Simulation summary

Formula, System, Functional, Remark, Result
amorphous indium zinc oxide with an atomic In:Zn ratio of 2:1, "O atom (bonded to 3 In and 1 Zn at 2.07 to 2.20 Å), pristine, quenched model 8", DFT (r2SCAN), such values missed their lab check; a learned potential made the glass, nuclear quadrupole coupling constant C_Q of ¹⁷O 3.24 MHz; EFG asymmetry parameter η 0.49
amorphous Ga-Zn oxide (Ga:Zn = 1:1), "O atom (bonded to 4 Zn at 1.94 to 2.01 Å), defect-free, quenched sample 4", HSE06 on r2SCAN geometries, such values missed their lab check; a learned potential made the glass, nuclear quadrupole coupling constant C_Q of ¹⁷O 2.74 MHz
amorphous In-Zn oxide (In:Zn = 1:2), "O atom (bonded to 1 In and 3 Zn; 2.75 Å from the defect) at an O vacancy (charge +2; the missing O was bonded to 2 In and 2 Zn; nearest metals In at 2.2 Å, Zn at 2.2 Å, In at 2.3 Å, Zn at 2.8 Å and Zn at 3.4 Å)", LAK on r2SCAN geometries, "such values missed their lab check; a learned potential made the glass; the sign means little, as η is near 1", nuclear quadrupole coupling constant C_Q of ¹⁷O -2.10 MHz
amorphous gallium zinc oxide with an atomic Ga:Zn ratio of 1:2, "O atom (bonded to 1 Ga and 3 Zn; 3.08 Å from the defect) at an O vacancy holding one H (charge +1; as H on metal; the missing O was bonded to 4 Zn; nearest metals Zn at 1.7 Å, Zn at 2.0 Å, Zn at 2.2 Å, Zn at 2.7 Å and Zn at 3.2 Å)", LAK on r2SCAN geometries, such values missed their lab check; a learned potential made the glass, nuclear quadrupole coupling constant C_Q of ¹⁷O 1.74 MHz
amorphous In-Ga oxide (In:Ga = 1:2), "O atom (bonded to 1 In and 2 Ga; 3.16 Å from the defect) (the lower in coupling of 2 such) at interstitial H (charge +1; as a hydroxyl; nearest metals Ga at 2.5 Å, In at 2.9 Å, In at 2.9 Å, Ga at 3.0 Å and Ga at 3.2 Å)", HSE06 on r2SCAN geometries, "such values missed their lab check; a learned potential made the glass; the structure isn't a minimum in HSE06; the sign means little, as η is near 1", nuclear quadrupole coupling constant C_Q of ¹⁷O 4.66 MHz
amorphous indium gallium zinc oxide with an atomic ratio of In:Ga:Zn = 1:4:1, "O atom (bonded to 1 In, 1 Ga and 1 Zn; 3.58 Å from the defect) (the higher in coupling of 2 such) at an O vacancy (charge +2; the missing O was bonded to 2 Ga and 1 Zn; nearest metals Zn at 2.0 Å, Ga at 2.3 Å, Ga at 2.6 Å, In at 3.0 Å and Ga at 3.7 Å)", DFT (r2SCAN), such values missed their lab check; a learned potential made the glass; includes a lasting rearrangement of the glass, nuclear quadrupole coupling constant C_Q of ¹⁷O 5.92 MHz; EFG asymmetry parameter η 0.48
amorphous indium gallium oxide with an atomic In:Ga ratio of 3:1, "O atom (bonded to 3 In and 1 Ga at 1.97 to 2.32 Å), pristine, quenched model 6", HSE06 on r2SCAN geometries, such values missed their lab check; a learned potential made the glass, nuclear quadrupole coupling constant C_Q of ¹⁷O 2.52 MHz
amorphous indium gallium zinc oxide with an atomic ratio of In:Ga:Zn = 1:3:6, "O atom (bonded to 2 Ga and 2 Zn; 3.09 Å from the defect) at interstitial H (charge -1; as H on metal; nearest metals Zn at 1.7 Å, Ga at 1.7 Å, Zn at 2.5 Å, Zn at 2.9 Å and Zn at 3.1 Å)", DFT (r2SCAN), such values missed their lab check; a learned potential made the glass; usually not the lowest form at this charge, nuclear quadrupole coupling constant C_Q of ¹⁷O -3.37 MHz; EFG asymmetry parameter η 0.89